Simulation summary

RbAg3Au2 (Cmcm); r²SCAN; intraband plasma energy at the r2SCAN level: 3.82 eV; Ziman resistivity ρe-ph at T = 77 K (r²SCAN): 3.22 μΩ·cm; Drude relaxation time at 300 K (r2SCAN): 23.3 fs; phonon-limited (1/ρ)(dρ/dT) at T = 300 K from r2SCAN: 0.341 % per K; resistivity anisotropy ρ_max/ρ_min: 7.96; minimum eigenvalue of the electron-phonon resistivity tensor ρe-ph at 300 K: 7.23 μΩ·cm
Co₂Sn₅ (C2/c, No. 15); r²SCAN; intraband plasma energy at the r2SCAN level: 3.46 eV; ρ(300 K) for 8 nm × 8 nm wire from r2SCAN: 54.7 μΩ·cm; Ziman resistivity ρe-ph at T = 77 K (r²SCAN): 9.40 μΩ·cm; Drude relaxation time at 300 K (r2SCAN): 8.4 fs; phonon-limited (1/ρ)(dρ/dT) at T = 300 K from r2SCAN: 0.349 % per K; resistivity anisotropy ρ_max/ρ_min (r2SCAN): 1.66
TaIr (Cmcm, No. 63), spin-orbit: if heavy; the bands' velocities (r2SCAN, with PBEsol's spin-orbit correction); intraband plasma energy at the r2SCAN level: 3.71 eV
ScTiNbB₆ (P6mm, No. 183); r²SCAN; intraband plasma energy at the r2SCAN level: 3.65 eV; ρ(300 K) for 8 nm × 8 nm wire from r2SCAN: 30.5 μΩ·cm; Ziman resistivity ρe-ph at T = 77 K (r²SCAN): 0.44 μΩ·cm; Drude relaxation time at 300 K (r2SCAN): 33.6 fs; phonon-limited (1/ρ)(dρ/dT) at T = 300 K from r2SCAN: 0.533 % per K; resistivity anisotropy ρ_max/ρ_min (r2SCAN): 1.57